Calculated properties

When MnFe2Al (R-3m) is calculated with LDA, the a-axis length is 3.924 Å and the unit-cell edge length c is 9.575 Å.
When TaNbCN (R3m) is calculated with r²SCAN, the a-axis length is 3.145 Å and the unit-cell edge length c is 15.49 Å.
We ran PBE on Ge substituting for As in SrPtAs (P63/mmc) (1 in 8) and found that its a-axis length is 4.302 Å, its unit-cell edge length c is 9.052 Å, its ⟨d⟩ from the doped site to its 3 NNs is 2.431 Å and its ΔV/V (per-atom volumes) is -0.071 %.
We ran PBE on the As_Se defect in SrAgSeF (P4/nmm) (12.5% As) and found that its a-axis length is 4.202 Å, its unit-cell edge length c is 9.384 Å, its ⟨d⟩ from the doped site to its 4 NNs is 2.667 Å and its ΔV/V (per-atom volumes) is 0.202 %.